First-principles data

Task: estimate the r²SCAN result for orthorhombic Ti₃GeN in #63.
Answer: shear modulus 107 GPa and Young's modulus 267 GPa

Task: estimate the r²SCAN result for monoclinic CsRb₂Ag₂GaSeS₃ in #14.
Answer: shear modulus 6 GPa and Young's modulus 16 GPa

Task: estimate the r2SCAN+rVV10 result for monoclinic MgInAlS₄ in #10.
Answer: shear modulus 20 GPa and Young's modulus 52 GPa

Q: What does r2SCAN+rVV10 give for orthorhombic CsBaAsSe₄ in #62?
A: The shear modulus is 6 GPa and the Young's modulus is 15 GPa.